Simulation summary

- N diffusion along the Σ9 (114)[1-10] STGB in bcc Ta: DFT-r2SCAN (remark: this method missed its lab check) substitutional nitrogen energy relative to the most stable nitrogen state there 1.51 eV, energy of the N interstitial relative to the lowest-energy N configuration there 0.00 eV
- bulk diffusion of nitrogen in bcc tungsten: RPBE (remark: the same calculation in r2SCAN missed its lab check) substitutional nitrogen energy relative to the most stable nitrogen state there 0.73 eV, energy of the N interstitial relative to the lowest-energy N configuration there 0.00 eV